[LDA] VCl3, sheet (remark: not the ground state): total magnetic moment per atom = 0.00 Bohr magnetons per atom